We ran PET-MAD-S 1.6 (machine-learned potential) on hexagonal Ga2Rh3Ca (P6/mmm, no. 191) and found that its formation energy from the elements is -0.69 eV/atom.